DFT results

At the HSE level, Hf2La2O5S2 [I4/mmm, No. 139] shows a calculated band gap of 3.28 eV.